With rev-vdW-DF2, we obtain for the reaction SiH4* + Br* → SiH3* + HBr* on Mo/Si-terminated tetragonal MoSi2(110) a Si-H distance in the transition state (breaking bond) of 2.44 Å, a H-Br distance in the transition state (forming bond) of 1.48 Å, a magnitude of the transition state's imaginary frequency (rigid slab) of 168 cm-1, a net Bader charge on the adsorbate in the transition state of -0.31 e and a zero-point correction to the forward barrier of 0.00 eV. Calculations on Ru_Si in 4H-carborundum (at the h site of Si, total magnetic moment 0 μ_B for q = 0 and 1 μ_B for q = -1) with HISS (remark: this method missed its lab check) yield a transition level above valence band (0/-1) of 2.99 eV and a transition level below conduction band (0/-1) of 0.69 eV. Calculations on an O atom (bonded to 4 Zn; 2.62 Å from the defect) at interstitial H (charge -1; as a hydroxyl; nearest metals Zn at 2.4 Å, Zn at 2.5 Å, Zn at 2.5 Å, Zn at 2.5 Å and In at 3.1 Å) in amorphous In-Zn oxide (In:Zn = 1:2) with HSE06 on r2SCAN geometries (remark: such values missed their lab check; a learned potential made the glass; it may ionize in a larger cell; metals trap two of the electrons, and in HSE06 such forms are almost never as stable as charge +1; includes a lasting rearrangement of the glass) yield a quadrupole coupling C_Q of ¹⁷O of -3.22 MHz. With r2SCAN+rVV10, we obtain for wurtzite AlN co-doped with Zn (8.33% of cation sites) and Zr (8.33% of cation sites) ((0001) epitaxial film, +2% biaxial strain, alloy modeled by one Al₄₀Zn₄Zr₄N₄₈ SQS, polarization reversal of 48 formula units along the lowest path found without constraints) (remark: not checked against measurements) a switching barrier of 74.4 meV per formula unit. With PBEsol on HSE06 geometries, we obtain for Na on Mg's site next to Ti on Mg's site in MgO (Fm-3m) (charge 0, spin 1/2, about Cs symmetry, nucleus: Na with 6 O at 2.19 to 2.24 Å, part of the defect, 2.97 Å from the atom with the most spin) (remark: the isotropic part lacks core polarization) an isotropic ²³Na hyperfine coupling a of -0.27 MHz and an axial ²³Na hyperfine coupling b (A∥ = a + 2b) of 0.79 MHz. With r2SCAN, we obtain for a Zn atom (bonded to 4 O; 3.98 Å from the defect) at an O vacancy with one H 3.5 Å away (charge -1; as H on metal; the missing O was bonded to 1 In and 3 Zn; the metals nearest to the vacant site are In at 1.6 Å, Zn at 1.9 Å, Zn at 2.6 Å, Zn at 2.6 Å and Zn at 3.0 Å) in amorphous oxide of In and Zn in the atomic ratio 1:5 (remark: not checked against measurements; a learned potential made the glass; metals trap two of the electrons, and in HSE06 such forms are almost never as stable as charge +1; includes a lasting rearrangement of the glass; without the cell's charged background, about 0.2 eV higher per unit of positive charge; with the core hole its sign may differ) an initial-state Zn 1s binding-energy shift (relative to its element's mean in the defect-free film) of 0.74 eV and an initial-state Zn 1s binding-energy shift (relative to the same atom without the defect) of 0.17 eV. Calculations on Naᵢ in orthorhombic MoN (molybdenum mononitride) (#62) with RPBE on r2SCAN geometries (remark: not checked against measurements; the perfect host can distort, which makes this less sure; it pushes an atom of Mo off its site) yield a solution energy (against bulk Na) of 7.79 eV. With r2SCAN, we obtain for an O atom (bonded to 3 Ga; 2.64 Å from the defect) (the higher in coupling of 2 such) at an O vacancy with one H 4.0 Å away (charge +1; as H on metal; the missing O was bonded to 3 Ga; the metals nearest to the vacant site are Ga at 1.7 Å, Ga at 2.1 Å, Ga at 2.4 Å, Ga at 3.0 Å and Ga at 3.4 Å) in amorphous Ga-Zn oxide (Ga:Zn = 5:1) (remark: such values missed their lab check; a learned potential made the glass; includes a lasting rearrangement of the glass) a quadrupole coupling C_Q of ¹⁷O of 5.11 MHz and a field-gradient asymmetry η of 0.18.